Simulation summary

Crystal & Case & Method & Result \\
\hline
five-coordinate site of ScF3(100) & ligand transfer F* + SiCl(CH3)3 → Cl* + SiF(CH3)3, which hands Cl to a top Sc atom (originally bonded to 5 F), periodic surface cell, 1.62 nm² in area & r2SCAN+rVV10 & zero-point correction to the activation barrier from the adsorbed state -0.01 eV; zero-point energy correction to the transition-state energy, relative to the separated reactants -0.01 eV; ZPE correction to the adsorption energy before reaction 0 eV; zero-point correction to ΔE_r, non-interacting reactants to non-interacting products 0.02 eV \\
α-cristobalite SiO2(101) at a single-silanol coverage of 4.9 groups/nm² & etch step (*CH2)2(*O)SiF + H2O(g) → (*CH2)2SiF(OH) + *OH (H2O breaking the Si-O back bond; CH2 in place of two of the site's O neighbours), simulation box with 1.63 nm² in-plane area & r2SCAN+rVV10 & ZPE correction to the activation energy from the adsorbed state -0.06 eV; ZPE correction to the transition-state energy relative to the separated reactants 0.03 eV; zero-point energy correction to the adsorption energy prior to reaction 0.09 eV; zero-point term in the energy of reaction, referenced to the separated reactants 0.11 eV \\
Cl-terminated Ge(001)-(2×1) except at the reaction site & reaction I* + H* → HI(g) (recombinative desorption) at the two atoms of one dimer (Ge-I and Sn-H), slab model with a 2.56 nm² lateral cell & r2SCAN+rVV10 & ZPE correction to the barrier -0.06 eV; ZPE(separated products) − ZPE(initial state) -0.06 eV \\
(2×1)-reconstructed Ge(100) surface with each dimer atom capped by a single H & etch step (*Ge)2(*GeH)Ge(NH2) + H2O(g) → (*Ge)2Ge(NH2)(OH) + *GeH2 (H2O breaking the Ge-Ge dimer bond), simulation box with 1.28 nm² in-plane area & r2SCAN+rVV10 & ZPE correction to the activation energy from the adsorbed state -0.05 eV; ZPE correction to the transition-state energy relative to the separated reactants 0.04 eV; zero-point energy correction to the adsorption energy prior to reaction 0.09 eV; zero-point term in the energy of reaction, referenced to the separated reactants -0.02 eV \\